Simulation summary

crystal & case & method & remark & film thickness from the topmost atom of the uncoated substrate to the topmost atom of the monolayer, ignoring hydrogen [Å] \\
\hline
diamond(111), with one H on each top C atom & ordered monolayer of the alkyne C12H5F17 (C-H* + R-C≡CH → C-CH=CHR*, R = 1H,1H,2H,2H-perfluorodecyl), 3.65 molecules per nm², 2 per cell & rev-vdW-DF2 & this kind of calculation missed its lab check & 14.9 \\
4H-SiC(0001), with one OH on each top Si atom & ordered monolayer of the aminosilane C10H17NSi (O-H* + R-SiMe2(NMe2) → O-SiMe2R* + HNMe2, R = phenyl), 2.44 molecules per nm², 1 per cell & rev-vdW-DF2 & this kind of calculation missed its lab check; on the hexagonally stacked one of this polytype's two terraces & 5.1 \\